Computed values

Task: estimate the DFT (PBEsol) result for Ga substituting for Al in Y4AlS3 [Cmmm] (1 in 4).
Answer: mean density of states in a window of roughly ±0.4 eV centred on E_F 0.377 states/eV per atom

Task: estimate the HSEsol result for WPtAl [No. 119].
Answer: mean density of states in a window of roughly ±0.4 eV centred on E_F 0.344 states/eV per atom

Task: estimate the r2SCAN+rVV10 result for a neutral aluminum self-interstitial (Al(i)) in CoPt2Al4 [No. 166] (supercell size: 28 atoms).
Answer: mean density of states in a window of roughly ±0.4 eV centred on E_F 0.252 states/eV per atom, spin polarization near E_F 28.52 %, net spin magnetic moment per cell 2.583 Bohr magnetons and largest on-site spin moment 1.215 Bohr magnetons

Q: What does DFT (PBEsol) give for Li substituting for Rh in B2 RhAl [Pm-3m] (1 in 32)?
A: The mean density of states in a window of roughly ±0.4 eV centred on E_F is 0.307 states/eV per atom.

Task: estimate the optB88-vdW result for Ba2N2At [P-1].
Answer: mean density of states in a window of roughly ±0.4 eV centred on E_F 0.395 states/eV per atom

Q: What does DFT (PBEsol) give for Ca2GaAl [Cmcm]?
A: The mean density of states in a window of roughly ±0.4 eV centred on E_F is 0.624 states/eV per atom.

Q: What does r2SCAN+SOC give for Na substituting for Ta in Ta2Co [I4/mcm] (1 in 16)?
A: The mean density of states in a window of roughly ±0.4 eV centred on E_F is 0.898 states/eV per atom.

Q: What does DFT (PBEsol) give for Zr3Hf3Ge2P [P-62m]?
A: The mean density of states in a window of roughly ±0.4 eV centred on E_F is 0.395 states/eV per atom.

Task: estimate the DFT-LDA result for iridium substituting for aluminum (IrAl) in B8 AlP (4.17% Ir-doped).
Answer: mean density of states in a window of roughly ±0.4 eV centred on E_F 0.177 states/eV per atom

Q: What does HSE12s give for a neutral vanadium vacancy (Vac(V)) (16-fold site) in V5Cr [No. 194] (supercell size: 36 atoms)?
A: The mean density of states in a window of roughly ±0.4 eV centred on E_F is 0.652 states/eV per atom.

Q: What does DFT-LDA give for a neutral aluminum vacancy (VAl) (site 3 of 3) in Cu2GaAl3 [No. 115] (supercell size: 48 atoms)?
A: The mean density of states in a window of roughly ±0.4 eV centred on E_F is 0.334 states/eV per atom.

Task: estimate the DFT (PBEsol) result for hafnium substituting for zirconium (HfZr) (6-fold site) in Sc2Zr3C4 [No. 12] (1 out of 9).
Answer: mean density of states in a window of roughly ±0.4 eV centred on E_F 0.394 states/eV per atom

Q: What does r2SCAN meta-GGA give for CuCoCr4S8 [F-43m]?
A: The mean density of states in a window of roughly ±0.4 eV centred on E_F is 0.282 states/eV per atom, the spin polarization near E_F is 82.43 % and the largest on-site spin moment is 2.886 Bohr magnetons.

Task: estimate the HSE06 hybrid DFT result for CaIrFeGe2 [No. 119].
Answer: mean density of states in a window of roughly ±0.4 eV centred on E_F 0.309 states/eV per atom, spin polarization near E_F 18.16 % and largest on-site spin moment 3.202 Bohr magnetons

Q: What does DFT-LDA give for Ni2CuAgIn2 [No. 38]?
A: The mean density of states in a window of roughly ±0.4 eV centred on E_F is 0.438 states/eV per atom.

Q: What does HSE06 hybrid DFT give for neutral antisite selenium on the sulfur sublattice (Se(S)) in MoVS2Se2 [No. 187] (supercell size: 24 atoms)?
A: The mean density of states in a window of roughly ±0.4 eV centred on E_F is 0.144 states/eV per atom, the spin polarization near E_F is 24.49 %, the net spin magnetic moment per cell is 4.077 Bohr magnetons and the largest on-site spin moment is 1.192 Bohr magnetons.